First-principles data

crystal & symmetry & case & theory & remark & substitution energy [eV] \\
\hline
LaCu2Zn4 & I4/mmm & Y substituting for La, 1 in 4 & optB88-vdW & doubtful: it includes the strain energy of another functional's geometry & -0.21 \\
Mn6B2Si & Immm & Ni substituting for Mn (3-fold site), 1 in 24 & SOGGA & doubtful: it includes the strain energy of another functional's geometry & 0.49 \\
Sn$_{3}$AlZn$_{4}$Sr$_{2}$ & P$\bar{4}$m2 & lanthanum substituting for strontium, 1 out of 8 & HSE06 & - & -0.55 \\
AlSc$_{3}$N$_{2}$ & P6$_{3}$/mmc & sulfur substituting for nitrogen, 1 out of 16 & PBEsol & - & 1.25 \\
GeSi$_{4}$ & I4$_{1}$/a & arsenic substituting for germanium, 1 out of 8 & r2SCAN & - & 0.53 \\
HgZnSe2 & I-42d & Ag substituting for Zn, 1 in 8 & LDA & doubtful: it includes the strain energy of another functional's geometry & 1.77 \\
Hf4CN2 & I-4m2 & Cl substituting for N (site 1 of 2), 1 in 10 & MACE-MPA-0 (machine-learned potential) & - & 3.69 \\
Au3Al2 & Pnma & Cu substituting for Au (next to 6 Al and 4 Au), 1 in 24 & BEEF-vdW & doubtful: it includes the strain energy of another functional's geometry & 0.46 \\
GaIn$_{4}$Mg$_{2}$ & P1 & zinc substituting for indium (site 8 of 8), 1 out of 16 & r2SCAN & - & 0.27 \\
Ba3ScPb2O9 & P-3m1 & Sb substituting for Pb, 1 in 4 & AM05 & doubtful: it includes the strain energy of another functional's geometry & -4.29 \\
Al$_{2}$In$_{4}$NP$_{5}$ & Pm & silicon substituting for aluminum (site 2 of 2), 1 out of 4 & HSE06 & - & 1.67 \\
Au2Zn3Sn2 & P63/mmc & Ga substituting for Au (11-fold site), 1 in 12 & r2SCAN & doubtful & 0.98 \\
ZrHf$_{3}$N$_{2}$ & P$\bar{3}$m1 & tungsten substituting for zirconium, 1 out of 6 & vdW-DF-C09 & doubtful: it includes the strain energy of another functional's geometry & 1.50 \\
Ga$_{2}$In$_{2}$PAs$_{3}$ & Pm & tin substituting for arsenic (site 6 of 6), 1 out of 12 & r²SCAN+rVV10 & - & 1.59 \\
NbK$_{2}$Cl$_{6}$ & P4/mnc & bromine substituting for chlorine (1-fold site), 1 out of 24 & SevenNet-l3i5 (machine-learned potential) & - & 0.38 \\
ZnCo$_{2}$Zr & P4/mmm & mercury substituting for zinc, 1 out of 8 & r2SCAN & - & 0.94 \\